Calculated properties

Within AM05, VSnO₄ (I4₁md) is found to have a V/N of 11.2 Å3/atom.